## HfO2 [Pca21], C on O's site next to Si on Hf's site, charge -1, spin 1/2, on the O site with 4 Hf at a mean 2.18 Å, about C1 symmetry, nucleus: O with 3 Hf at 2.03 to 2.10 Å, 2.48 Å from the atom with the most spin
DD-PBE0 on HSE06 geometries results
remark: this charge is never the stable one; the electron may be partly the host's own
a_iso(¹⁷O): -41.7 MHz
anisotropic part b of the ¹⁷O hyperfine interaction (A∥ = a_iso + 2b): -10.3 MHz
¹⁷O NQCC: -0.79 MHz
spin density integrated over the atom's Voronoi cell: 0.068 electrons

## alpha-Al2O3 [R-3c], Hf on Al's site next to N on O's site, charge -1, spin 1/2, about C1 symmetry, nucleus: O with 4 Al at 1.85 to 1.98 Å, 3.36 Å from the atom with the most spin
DD-PBE0 on HSE06 geometries results
a_iso(¹⁷O): -10.7 MHz
anisotropic part b of the ¹⁷O hyperfine interaction (A∥ = a_iso + 2b): -1.23 MHz
¹⁷O NQCC: 2.27 MHz
spin density integrated over the atom's Voronoi cell: 0.021 electrons

## monoclinic ZrO2 [P21/c], Nb on Zr's site next to a vacancy of O, charge -1, spin 1, on the O site with 4 Zr at a mean 2.21 Å, about C1 symmetry, nucleus: O with 3 Zr at 2.17 to 2.19 Å and 1 Nb at 2.24 Å, 2.24 Å from the atom with the most spin
HSE results
a_iso(¹⁷O): 1.20 MHz
anisotropic part b of the ¹⁷O hyperfine interaction (A∥ = a_iso + 2b): 1.91 MHz
¹⁷O NQCC: 0.64 MHz
quadrupolar asymmetry parameter η_Q: 0.77
spin density integrated over the atom's Voronoi cell: 0.064 electrons
net p-electron spin within the atom's projector augmented-wave sphere: 0.009 electrons